DFT results

When ZrPd₄Zn₅ (P4/mmm) is calculated with DFT-r2SCAN, the average atomic basin volume of zirconium from Bader analysis is 16.5 Å^3, the average atomic basin volume of palladium from Bader analysis is 17.0 Å^3 and the average atomic basin volume of zinc from Bader analysis is 12.7 Å^3.
We ran DFT-r2SCAN on HoCr₆Ge₆ (Amm2) and found that its 4p-projected electron count per Ge site in the occupied bands is 2.9 and its occupied Ge 4p band centre relative to EF is -3.52 eV.
We ran DFT-HSE06 on Rb₃KZn₂Pb₂ (Pm) and found that its calculated bandgap is 0.47 eV.
We ran DFT-r2SCAN on Cu₃O₂(AsO₄) (Cmc2₁) and found that its density of states effective mass for electrons is 10 mₑ, its Nc at 300 K is 8.2e+20 cm^-3, its gap to the next-higher conduction band in the same spin channel is 0.00 eV, its valence-band hole effective mass is 6.9 mₑ, its DOS effective mass m*_DOS (holes) is 7.6 mₑ and its effective density of states in the valence band at 300 K is 5.3e+20 cm^-3.
When ScTaB4 (P6/mmm) is calculated with DFT-r2SCAN, the bulk modulus B is 252 GPa.
When AgPb4O4Cl (P4/n) is calculated with r2SCAN+rVV10, the O quadrupolar coupling constant CQ (absolute value) is 2.08 MHz, the frequency of the uppermost O NQR line is 0.620 MHz, the Vzz(Cl) is 5.92 ×10²¹ V/m², the electric field gradient asymmetry η at the chlorine nucleus is 0.00, the Cl quadrupolar coupling constant CQ (absolute value) is 11.7 MHz and the frequency of the uppermost Cl NQR line is 5.84 MHz.
When Sr2ZnInN (P21/m) is calculated with r2SCAN+rVV10, the C46 is -3.6 GPa.
We ran r2SCAN+rVV10 on Ba11Bi10 (I4/mmm) and found that its average volume per atom is 41.1 Å³/atom.
When Ba2(ClO2)4·7H2O (C2/c) is calculated with r2SCAN+rVV10, the DOS effective mass m*_DOS (holes) is 5.2 mₑ, the effective density of states in the valence band at 300 K is 3e+20 cm^-3 and the energy spacing of the two uppermost valence bands is 0.00 eV.
We ran r2SCAN shifted to the HSE06 gap on NaTi₂V₃O₁₂ (R3̄c) and found that its long-wavelength refractive index is 2.10, its high-frequency dielectric constant ε∞ is 4.41, its index of refraction at 589 nm is 2.20, its Δn(λ → ∞) is 0.026, its Δn at 589 nm is 0.035 and its Abbe number is 15.
When LiGaCrO₄ (C2/c) is calculated with r2SCAN+U, the net magnetic moment μ is 0.29 μB/atom.
When CaPdPtIn₅ (Imm2) is calculated with DFT-r2SCAN, the Fermi-level DOS projected onto Ca 3d orbitals (per eV per Ca atom) is 0.21, the Fermi-level DOS projected onto Pd 4d orbitals (per eV per Pd atom) is 0.15, the Fermi-level DOS projected onto Pt 5d orbitals (per eV per Pt atom) is 0.19, the Fermi-level DOS projected onto In 5s orbitals (per eV per In atom) is 0.051 and the Fermi-level DOS projected onto In 5p orbitals (per eV per In atom) is 0.28.
We ran r2SCAN+U shifted to the HSE06 gap on Fe6O5F7 (P1) and found that its calculated E_onset − Eg is 0.03 eV, its threshold energy for direct absorption of 10 per micrometer is 3.11 eV, its optical absorption coefficient for vertical transitions at a wavelength of 589 nm is 0.30 per μm and its η_max of an ideal 0.5 μm thick solar cell (direct transitions only) is 11.6 %.
When CaRuGe (P4/nmm) is calculated with DFT-r2SCAN, the average volume per atom is 20.6 Å³/atom.
We ran DFT-r2SCAN on Co₂AgZn₃ (Cmmm) and found that its plasma frequency is 6.02 eV, its root-mean-square Fermi velocity is 8.63 ×10⁵ m/s, its figure of merit ρ0λ is 13.7 ×10⁻¹⁶ Ω m², its ωp,min is 5.69 eV, its maximum plasma energy ħω_p is 6.46 eV and its ρ × λ (best axis) is 13.0 ×10⁻¹⁶ Ω m².
We ran r2SCAN+rVV10 on K₂PaNpTe₄ (P2/m) and found that its ΔEf is -1.29 eV/atom.